Simulation summary

Task: estimate the PBE+D3(BJ) result for VOF3 (P-42_1m).
Answer: energy per atom referenced to the Pnc2 structure -106.6 meV per atom